Simulation summary

Crystal  Symmetry  Case  Method  Remark  Formation energy [eV/atom]
Hf2IrCo2  P4/mbm  -  PET-OMat-S (machine-learned potential)  -  -0.51
LaAgS2O8  P-3m1  -  WC  -  -1.79
Sr5Ca3Ni4  P1  -  vdW-DF-cx  doubtful: it includes the strain energy of another functional's geometry  -0.01
Ru2PtNi  R3m  -  SOGGA  doubtful: it includes the strain energy of another functional's geometry  0.06
LaCe2Fe3Ge9  Fmm2  -  HSE06  doubtful: it includes the strain energy of another functional's geometry  -0.26
Ca4Bi2AsPO12  Cm  -  MACE-MPA-0+D3(BJ) (machine-learned potential)  -  -2.57
Ni5SiSeS  Cmcm  -  SevenNet-0 (machine-learned potential)  doubtful: it includes the strain energy of another functional's geometry  -0.40
MoW2Pt6Cu3  Cmmm  -  r2SCAN  -  -0.28
Ag2SiS3  P21/c  -  HSE06  -  -0.47
In3GaAs4  Amm2  -  LDA  doubtful: it includes the strain energy of another functional's geometry  -0.16
MgHg7S2Te6  Pm  -  PBEsol  -  -0.25
AuZn4Ga  P4/mmm  -  PET-OMat-S (machine-learned potential)  -  -0.09
chalcopyrite GaAlAs2  -  -  r2SCAN+SOC  doubtful: it includes the strain energy of another functional's geometry  -0.54
ZrTi7Au2Ag2  I4mm  -  PET-OMat-S (machine-learned potential)  -  -0.22
CsLiCuAgBr4  C2  -  r2SCAN+D3(BJ)  doubtful: it includes the strain energy of another functional's geometry  -1.24
BaAu2InSn  P4/nmm  -  r2SCAN+SOC  doubtful: it includes the strain energy of another functional's geometry  -0.64
La3GeN  P4/mbm  -  r2SCAN-L  doubtful: it includes the strain energy of another functional's geometry  -1.02
Ca5Mg4Y  P4/mmm  -  r2SCAN+SOC  doubtful: it includes the strain energy of another functional's geometry  -0.02
ZrSnGe2Si4O16  Cm  -  PBEsol  -  -2.40
HfCoAs  Pnma  -  r2SCAN  -  -0.79
AgCuGa2Se4  I-4  -  MS-PBEl  -  -0.40
HfZrN2  P321  -  LDA  doubtful: it includes the strain energy of another functional's geometry  -1.84
K4Ca4As3P  I4mm  -  MS0  doubtful: it includes the strain energy of another functional's geometry  -0.90
Ni8Zr5Ti3  I4/mmm  -  PBEsol  -  -0.34
RuNi5Cu2  Immm  -  PBEsol  -  0.09
Pd2Au3In  Fddd  -  AM05  doubtful: it includes the strain energy of another functional's geometry  -0.25
TaSe2H  R3m  two-dimensional (2D) nanosheet, layer count 1  rev-vdW-DF2  -  -0.70
Ir4InSe8  F-43m  -  HSE06  doubtful: it includes the strain energy of another functional's geometry  -0.47
In7GaSe5S3  Pm  two-dimensional (2D) nanosheet, layer count 1  SevenNet-0+D3(BJ) (machine-learned potential)  -  -0.48
VCd3Ga3  R-3m  -  r2SCAN  -  0.04
Mo5WGe6Si6  Amm2  -  PBEsol  -  -0.37
HfTaSSe3  Pm  -  TM  doubtful: it includes the strain energy of another functional's geometry  -1.15